DFT results

When RbAuF4 (Immm) is calculated with BEEF-vdW, the formation energy from the elements is -1.88 eV/atom.

We ran DFT-PBEsol on RbSbCl3F (P1) and found that its formation energy from the elements is -1.61 eV/atom.